We ran r2SCAN ΔSCF on r2SCAN+rVV10 geometries on an O atom (in O3; bonded to 2 O) of reacted O3 (turned into ClO3 (with Cl from the slab, on Si)) on Cl-covered α-cristobalite SiO2(101) (Cl coverage = 4.9 nm⁻²) (θ = 0.61 nm⁻²) (remark: its lab check passed, but had no case like this; other products may be lower) and found that its initial-state part of the O 1s shift (relative to the substrate's own line) is 4.17 eV.